Simulation summary

formula  case  method  r_W–Br (bond cleaved in the reaction) [Å]  W-Br Mayer bond order (bond broken by the reaction)  r_Al–C (bond cleaved in the reaction) [Å]  Al-C Mayer bond order (bond broken by the reaction)  W–C distance (bond formed in the reaction) [Å]  MBO(W–C) for the bond formed during the reaction
TS of the ligand exchange W(CH3)3Br2(g) + Al(CH3)3(g) → W(CH3)4Br(g) + Al(CH3)2Br(g)  doublet spin state, step 1 of the 2-step pathway  ωB97X-D3(BJ)  2.52  0.83  1.98  0.98  3.50  0.10